Q: What does DFT (r2SCAN) give for orthorhombic ZrTaP (Pnma, No. 62)?
A: The density of states at the Fermi level with spin-orbit coupling is 0.42 per eV per atom and the cohesive energy per atom with spin-orbit coupling (SOC) is 6.63 eV atom⁻¹.